First-principles data

When the (010) face of CaMg3Zn [P2_1/m] (8.5 Å film) is calculated with DFT (LDA) (remark: doubtful), the D(E) averaged from about 0.2 eV below to about 0.2 eV above E_F is 0.507 states/eV per atom.
When a thin (001)-oriented layer of MoNi2 (about 8 Å thick ({0001} on the underlying hexagonal axes), with Pd for the outermost Ni) is calculated with DFT-PBEsol (remark: doubtful: the average over energy may be far from the value at the Fermi level itself, and can even change the other way), the D(E) averaged from about 0.2 eV below to about 0.2 eV above E_F is 0.917 states/eV per atom.
We ran DFT-HSE06 on the (110) surface of Rh4Al [I4/m] (12.6 Å film) and found that its D(E) averaged from about 0.2 eV below to about 0.2 eV above E_F is 0.569 states/eV per atom.
We ran DFT-r2SCAN on the (110) face of Y4CoPd [C2/c] (12.7 Å film) and found that its D(E) averaged from about 0.2 eV below to about 0.2 eV above E_F is 1.116 states/eV per atom.
When the (11-20) face of PtPd2Ge4 [R-3m] (9.8 Å film) is calculated with HSE03, the D(E) averaged from about 0.2 eV below to about 0.2 eV above E_F is 0.309 states/eV per atom.
When the (110) surface of LaZnAl [Pnma] (7.9 Å film) is calculated with HISS, the D(E) averaged from about 0.2 eV below to about 0.2 eV above E_F is 0.495 states/eV per atom.
When the (101) face of PtIn4 [P4/nbm] (8.5 Å film) is calculated with DFT-PBEsol, the D(E) averaged from about 0.2 eV below to about 0.2 eV above E_F is 0.504 states/eV per atom.
When a (010) film of MgTiAu4 (about 9 Å thick ({001} on the underlying tetragonal axes), with Hg for the outermost Au) is calculated with WC, the D(E) averaged from about 0.2 eV below to about 0.2 eV above E_F is 0.789 states/eV per atom.
We ran DFT (LDA) on UFe2CSi [Cmcm] and found that its D(E) averaged from about 0.2 eV below to about 0.2 eV above E_F is 1.365 states/eV per atom, its spin polarization P close to the Fermi level is 9.58 % and its maximum site-projected spin moment is 0.388 Bohr magnetons.
We ran vdW-DF-C09 on Y4IrAg3 [P4/mmm] and found that its D(E) averaged from about 0.2 eV below to about 0.2 eV above E_F is 0.768 states/eV per atom.
We ran HSE03 on the (001) face of ZrTaSi [I4/mmm] (14.6 Å film) (remark: doubtful) and found that its D(E) averaged from about 0.2 eV below to about 0.2 eV above E_F is 0.469 states/eV per atom.
When Ti3NbRu4 [P4/mmm] is calculated with DFT-HSE06, the D(E) averaged from about 0.2 eV below to about 0.2 eV above E_F is 0.275 states/eV per atom.
We ran HISS+SOC on the (10-10) face of Y3PtAl3Ge2 [P-62m] (12.0 Å film) and found that its D(E) averaged from about 0.2 eV below to about 0.2 eV above E_F is 0.147 states/eV per atom.
When the (0001) surface of Ta3W [R-3m] (4.7 Å film) is calculated with r²SCAN+SOC, the D(E) averaged from about 0.2 eV below to about 0.2 eV above E_F is 1.102 states/eV per atom.
When CaNiCN [P4/nmm] is calculated with DFT-PBEsol, the D(E) averaged from about 0.2 eV below to about 0.2 eV above E_F is 0.306 states/eV per atom, the G_VRH is 82.43 GPa, the Hill Young's modulus E_H is 210.6 GPa, the stiffness matrix element C11 is 238.5 GPa, the stiffness matrix element C12 is 156.0 GPa and the stiffness matrix element C13 is 77.76 GPa.
When the (110) face of Ti3CuZn2 [P4/mmm] (5.9 Å film) is calculated with DFT-PBEsol, the D(E) averaged from about 0.2 eV below to about 0.2 eV above E_F is 1.304 states/eV per atom.